Computed values

Within r²SCAN, Br bound to the N vacancy in tetragonal dititanium nitride (space group P4₂/mnm, no. 136) (Br coordinated by 6 Ti) (remark: rough, from a coarse k-mesh) is found to have a relaxation volume ΔV_rel of 18.7 Å3.